According to SevenNet-0 (machine-learned potential), NbOTe (space group #65) has a bulk modulus of 76 GPa.